{"formula": "aluminum nitride", "case": "C_N–V_Al, in its lowest form at each charge", "xc": "HSE06", "remark": "not checked against measurements", "ΔE^f (q = -2, EF = Ev, hydrostatic, ΔV/V0 = -1.5%) [meV]": 117, "ΔE^f (q = -2, EF = Ev, hydrostatic, ΔV/V0 = +1.5%) [meV]": -135, "formation energy at -2% (001) biaxial strain relative to the unstrained crystal, charge state -2, Fermi level at the valence band maximum [meV]": 900, "formation energy at +2% (001) biaxial strain relative to the unstrained crystal, charge state -2, Fermi level at the valence band maximum [meV]": -1004, "formation energy at -1% strain under [100] uniaxial stress relative to the unstrained crystal, charge state -2, energetically most favourable orientation, Fermi level at the valence band maximum [meV]": 173, "formation energy at +1% strain under [100] uniaxial stress relative to the unstrained crystal, charge state -2, energetically most favourable orientation, Fermi level at the valence band maximum [meV]": -181}
{"formula": "ruthenium metal", "case": "Ag_Ru", "xc": "PBEsol", "remark": "this method missed its lab check", "formation energy relative to the unstrained crystal at -1.5% hydrostatic volume strain [meV]": 88, "formation energy relative to the unstrained crystal at +1.5% hydrostatic volume strain [meV]": -89, "strain-induced change in formation energy, (001) biaxial strain of -2% [meV]": 122, "strain-induced change in formation energy, (001) biaxial strain of +2% [meV]": -136, "change in defect formation energy at -1% strain under uniaxial stress along [100] [meV]": 21, "change in defect formation energy at +1% strain under uniaxial stress along [100] [meV]": -26}
{"formula": "zinc blende Si0.5Ge0.5", "case": "vanadium at an interstitial site, an ordered alloy, in its lowest form at each charge", "xc": "HSE06", "remark": "not checked against measurements", "ΔE^f (q = +2, EF = Ev, hydrostatic, ΔV/V0 = -1.5%) [meV]": 87, "ΔE^f (q = +2, EF = Ev, hydrostatic, ΔV/V0 = +1.5%) [meV]": -83, "formation energy shift for q = +2 at EF = EV under -2% in-plane biaxial strain on (001), energetically preferred orientation [meV]": 350, "formation energy shift for q = +2 at EF = EV under +2% in-plane biaxial strain on (001), energetically preferred orientation [meV]": 206, "formation energy at -1% strain under [110] uniaxial stress relative to the unstrained crystal, charge state +2, energetically most favourable orientation, Fermi level at the valence band maximum [meV]": 178, "formation energy at +1% strain under [110] uniaxial stress relative to the unstrained crystal, charge state +2, energetically most favourable orientation, Fermi level at the valence band maximum [meV]": 48}
{"formula": "anatase titania", "case": "Al_Ti–N_O, in its lowest form at each charge", "xc": "HSE06", "remark": "the pair may not be bound; not checked against measurements", "ΔE^f (q = -2, EF = Ev, hydrostatic, ΔV/V0 = -1.5%) [meV]": -14, "formation energy at -2% (001) biaxial strain relative to the unstrained crystal, charge state -2, Fermi level at the valence band maximum [meV]": 258, "formation energy at -1% strain under [100] uniaxial stress relative to the unstrained crystal, charge state -2, energetically most favourable orientation, Fermi level at the valence band maximum [meV]": 37}
{"formula": "diamond (carbon)", "case": "O_C, in its lowest form at each charge", "xc": "HSE06", "ΔE^f (q = +1, EF = Ev, hydrostatic, ΔV/V0 = -1.5%) [meV]": 116, "ΔE^f (q = +1, EF = Ev, hydrostatic, ΔV/V0 = +1.5%) [meV]": -116, "formation energy shift for q = +1 at EF = EV under -2% in-plane biaxial strain on (001), energetically preferred orientation [meV]": 389, "formation energy shift for q = +1 at EF = EV under +2% in-plane biaxial strain on (001), energetically preferred orientation [meV]": -44, "formation energy at -1% strain under [110] uniaxial stress relative to the unstrained crystal, charge state +1, energetically most favourable orientation, Fermi level at the valence band maximum [meV]": 40, "formation energy at +1% strain under [110] uniaxial stress relative to the unstrained crystal, charge state +1, energetically most favourable orientation, Fermi level at the valence band maximum [meV]": -86}
{"formula": "monoclinic gallia", "case": "P_O, in its lowest form at each charge", "xc": "HSE06", "remark": "not checked against measurements", "ΔE^f (q = +1, EF = Ev, hydrostatic, ΔV/V0 = -1.5%) [meV]": 269, "ΔE^f (q = +1, EF = Ev, hydrostatic, ΔV/V0 = +1.5%) [meV]": -269, "formation energy at -2% (001) biaxial strain relative to the unstrained crystal, charge state +1, Fermi level at the valence band maximum [meV]": 769, "formation energy at +2% (001) biaxial strain relative to the unstrained crystal, charge state +1, Fermi level at the valence band maximum [meV]": -718, "formation energy relative to the unstrained crystal at -1% strain under [100] uniaxial stress, charge +1, Fermi energy at the valence band edge [meV]": 129, "formation energy relative to the unstrained crystal at +1% strain under [100] uniaxial stress, charge +1, Fermi energy at the valence band edge [meV]": -126}
{"formula": "gallium(III) nitride", "case": "Cd_Ga, in its lowest form at each charge", "xc": "HSE06", "remark": "not checked against measurements", "formation energy relative to the unstrained crystal at -1.5% hydrostatic volume strain, defect charge 0 [meV]": 163, "formation energy relative to the unstrained crystal at +1.5% hydrostatic volume strain, defect charge 0 [meV]": -160, "ΔE_form (-2% biaxial strain, (001) plane, q = 0) [meV]": 261, "ΔE_form (+2% biaxial strain, (001) plane, q = 0) [meV]": -306, "ΔE_form (-1% strain, uniaxial stress ∥ [100], q = 0, most stable orientation) [meV]": 26, "ΔE_form (+1% strain, uniaxial stress ∥ [100], q = 0, most stable orientation) [meV]": -78}
{"formula": "platinum", "case": "Be_Pt", "xc": "PBEsol", "remark": "this method missed its lab check", "formation energy relative to the unstrained crystal at -1.5% hydrostatic volume strain [meV]": -138, "formation energy relative to the unstrained crystal at +1.5% hydrostatic volume strain [meV]": 126, "strain-induced change in formation energy, (111) biaxial strain of -2% [meV]": -148, "strain-induced change in formation energy, (111) biaxial strain of +2% [meV]": 133, "change in defect formation energy at -1% strain under uniaxial stress along [100] [meV]": -17, "change in defect formation energy at +1% strain under uniaxial stress along [100] [meV]": 14}
{"formula": "bixbyite indium sesquioxide", "sg": "Ia-3, cubic", "case": "N_O–H_i, in its lowest form at each charge", "xc": "HSE06", "remark": "the pair may not be bound; the supercell may bias an open shell's anisotropy; not checked against measurements", "ΔE^f (q = +3, EF = Ev, hydrostatic, ΔV/V0 = -1.5%) [meV]": 218, "ΔE^f (q = +3, EF = Ev, hydrostatic, ΔV/V0 = +1.5%) [meV]": -223, "formation energy shift for q = +3 at EF = EV under -2% in-plane biaxial strain on (001), energetically preferred orientation [meV]": 223, "formation energy shift for q = +3 at EF = EV under +2% in-plane biaxial strain on (001), energetically preferred orientation [meV]": -370, "formation energy at -1% strain under [110] uniaxial stress relative to the unstrained crystal, charge state +3, energetically most favourable orientation, Fermi level at the valence band maximum [meV]": 17, "formation energy at +1% strain under [110] uniaxial stress relative to the unstrained crystal, charge state +3, energetically most favourable orientation, Fermi level at the valence band maximum [meV]": -88}
{"formula": "BN", "sg": "F-43m", "case": "O on N's site next to a vacancy of B, in its lowest form at each charge", "xc": "HSE06", "remark": "not checked against measurements", "ΔE^f (q = -1, EF = Ev, hydrostatic, ΔV/V0 = -1.5%) [meV]": 37, "ΔE^f (q = -1, EF = Ev, hydrostatic, ΔV/V0 = +1.5%) [meV]": -48, "formation energy shift for q = -1 at EF = EV under +2% in-plane biaxial strain on (001), energetically preferred orientation [meV]": -381, "formation energy at -1% strain under [110] uniaxial stress relative to the unstrained crystal, charge state -1, energetically most favourable orientation, Fermi level at the valence band maximum [meV]": -88, "formation energy at +1% strain under [110] uniaxial stress relative to the unstrained crystal, charge state -1, energetically most favourable orientation, Fermi level at the valence band maximum [meV]": -110}
{"formula": "germanium", "case": "Zn_i, in its lowest form at each charge", "xc": "HSE06", "ΔE^f (q = +2, EF = Ev, hydrostatic, ΔV/V0 = -1.5%) [meV]": 115, "ΔE^f (q = +2, EF = Ev, hydrostatic, ΔV/V0 = +1.5%) [meV]": -110, "formation energy relative to the unstrained crystal at +1% strain under [110] uniaxial stress, charge +2, Fermi energy at the valence band edge [meV]": 38}
{"formula": "InGaZnO4", "sg": "P2/m", "case": "S on O's site, with its cations ordered, in its lowest form at each charge", "xc": "HSE06", "remark": "not checked against measurements", "formation energy relative to the unstrained crystal at -1.5% hydrostatic volume strain, defect charge 0 [meV]": 236, "formation energy relative to the unstrained crystal at +1.5% hydrostatic volume strain, defect charge 0 [meV]": -226, "ΔE_form (-2% biaxial strain, (001) plane, q = 0) [meV]": 28, "ΔE_form (+2% biaxial strain, (001) plane, q = 0) [meV]": -20, "ΔEf (q = 0) at -1% strain under uniaxial stress along [100] [meV]": 6, "ΔEf (q = 0) at +1% strain under uniaxial stress along [100] [meV]": -7}